{"compound": "K3Pa2PuTe6", "space_group": "C2/m", "method": "r²SCAN+rVV10", "atomic volume [Å³ per atom]": 36.0}
{"compound": "Y8Ge5S", "space_group": "I-4", "method": "DFT-r2SCAN", "atomic volume [Å³ per atom]": 24.2}